Calculated properties

At the HSE06@PBE level, thortveitite-type cadmium pyroarsenate shows a calculated bandgap energy of 3.22 eV.